{"formula": "SiF3 adsorbed on Mo(111)", "xc": "rev-vdW-DF2", "minimum adsorbate–surface F–Mo distance [Å]": 2.33, "minimum adsorbate–surface Si–Mo distance [Å]": 2.48, "adsorbate F–Si bond length [Å]": 1.70}
{"formula": "HfF4 adsorbed on bare β-Mo2N(001)", "case": "coverage 0.69 per nm², intact", "xc": "rev-vdW-DF2", "remark": "the surface is metastable, as it has a lower form", "shortest F-Mo bond length between adsorbate and surface [Å]": 2.19}
{"formula": "atomic F adsorbed on a free monolayer of MoS2, with one top S in 16 missing", "case": "coverage of 0.72 nm⁻²", "xc": "r2SCAN+rVV10", "shortest F-Mo bond length between adsorbate and surface [Å]": 2.14}